Calculated properties

| formula | symmetry | theory | result |
|---|---|---|---|
| Sc2Br2Cl | C2/m | r2SCAN+rVV10 | ΔE_hull 1 meV/atom; cohesive energy per atom 4.32 eV per atom; mass density 3.58 g cm⁻³ |
| Rb2Cu2CrS4 | P42/mcm | r2SCAN | V_zz at the S nucleus -4.78 ×10²¹ V/m²; sulfur electric field gradient (EFG) asymmetry parameter 0.20; magnitude of C_Q(S) 8.02 MHz; maximum sulfur nuclear quadrupole resonance (NQR) frequency 4.04 MHz |
| Rh3SiB | P21/m | r2SCAN | L* 74; a* 1; b* value 2; chroma (C*_ab) 3 |
| Ta3GeC | Cmcm | r2SCAN | imaginary dielectric function ε_2 (interband only) at 3 eV 16; imaginary dielectric function ε_2 (interband only) at 5 eV 12 |